Calculated properties

We ran MACE-MPA-0 (machine-learned potential) on a neutral V-on-S antisite (4-fold site) in V4PS8 (F-43m) (26-atom cell, from the pure elements) and found that its defect formation energy is 1.30 eV.

When a neutral Ir antisite on the Sb site in orthorhombic Y5Ir2Sb (Fmmm) (pure-element reservoirs, 32-atom supercell) is calculated with PET-MAD-S 1.6 (machine-learned potential), the defect formation energy is 1.39 eV.

When a neutral Ag antisite on the Sb site (site 1 of 2) in trigonal AgSbTe2 (silver antimony telluride) (P-3m1) (pure-element reservoirs, 36-atom supercell) is calculated with TM (remark: doubtful: it includes the strain energy of another functional's geometry), the defect formation energy is -0.28 eV.

We ran DFT (r2SCAN) on a neutral Ge antisite on the Mn site in orthorhombic MnGeO3 (manganese metagermanate) (Cmcm) (pure-element reservoirs, 30-atom supercell) (remark: not the ground state) and found that its defect formation energy is 2.52 eV.

When a neutral Pt-on-As antisite in CaPtAs (P-6m2) (24-atom cell, from the pure elements) is calculated with PET-OMAD-S (machine-learned potential), the defect formation energy is 1.38 eV.

When a neutral native Si interstitial in trigonal Sn2Si9C (P3m1) (pure-element reservoirs, 36-atom supercell) is calculated with DFT (r2SCAN), the defect formation energy is 2.29 eV.

We ran hybrid DFT (HSE06) on a neutral Li antisite on the Ag site in tetragonal LiAgCl2 (I-42d) (pure-element reservoirs, 32-atom supercell) (remark: doubtful: it includes the strain energy of another functional's geometry) and found that its defect formation energy is -2.69 eV.

When a neutral Sb antisite on the As site in tetragonal UAsSb (P4/nmm) (pure-element reservoirs, 24-atom supercell) is calculated with DFT (PBEsol), the defect formation energy is 1.10 eV.

When a neutral vacancy on the O sublattice (site 2 of 2) in orthorhombic Sn3O4 (tritin tetroxide) (Pbam) (42-atom supercell, Sn-rich conditions) is calculated with DFT (LDA) (remark: doubtful: it includes the strain energy of another functional's geometry), the defect formation energy is 1.58 eV.

We ran DFT (PBEsol) on a neutral vacancy on the C sublattice (next to 3 Nb and 3 Ti) in trigonal NbTi2C3 (P-3m1) (pure-element reservoirs, 24-atom supercell) and found that its defect formation energy is 0.77 eV.

When a neutral vacancy on the Ga sublattice (site 7 of 7) in monoclinic Ga7P3Sb4 (Cm) (pure-element reservoirs, 42-atom supercell) is calculated with PET-MAD-S 1.6 (machine-learned potential), the defect formation energy is 1.72 eV.

We ran optPBE-vdW on a neutral Ca antisite on the Au site in tetragonal CaMg2Au2 (P4/mmm) (pure-element reservoirs, 30-atom supercell) (remark: doubtful: it includes the strain energy of another functional's geometry) and found that its defect formation energy is 2.24 eV.